Calculated properties

Compound  Space group  System  Theory  Remark  Substitution energy E_sub [eV]
Sr2AuCu  P21/m  La substituting for Sr (next to 3 Au and 4 Cu), 1 in 16  BEEF-vdW  doubtful: it includes the strain energy of another functional's geometry  0.1
kyanite (Al2SiO5)  P-1  substitutional Ru on the Al site (site 1 of 4), substituted fraction x = 1/8  BLYP  doubtful: it includes the strain energy of another functional's geometry  6.8
tetragonal CaCo2SiP  I4mm  substitutional Rh on the Co site, substituted fraction x = 1/10  GGA-PBEsol  -  -0.4
trigonal Mg2ZrPt3  P-3m1  substitutional Cd on the Mg site (site 3 of 3), substituted fraction x = 1/12  r²SCAN  -  0.9
cubic CaLa2O4  Fd-3m  substitutional N on the O site, substituted fraction x = 1/32  WC  doubtful: it includes the strain energy of another functional's geometry  5.3
tetragonal Ti8CN4  P-4m2  substitutional Mn on the Ti site (site 1 of 4), substituted fraction x = 1/16  GGA-PBEsol  -  2.2
tetragonal Sc8SnSb5  I-4  substitutional As on the Sb site (site 1 of 2), substituted fraction x = 1/10  r2SCAN+SOC  doubtful: it includes the strain energy of another functional's geometry  -0.6
cubic antiperovskite Ca3GeO  Pm-3m  substitutional As on the Ge site, substituted fraction x = 1/8  HSE  doubtful: it includes the strain energy of another functional's geometry  -0.5
orthorhombic Nb5Si3  Fmmm  substitutional Pt on the Nb site (11-fold site), substituted fraction x = 1/20  GGA-PBEsol  doubtful  1.1
WAl5  P6322  Re substituting for Al (site 3 of 3), 1 in 30  PET-OMat-S (machine-learned potential)  -  0.5
TiS3  P21/m  Pt substituting for S (site 1 of 3), 1 in 24  HSE  doubtful: it includes the strain energy of another functional's geometry  0.9
triclinic InGa3PAs3  P1  substitutional Be on the Ga site (next to 3 As and 1 P), substituted fraction x = 1/12  HSE  -  1.1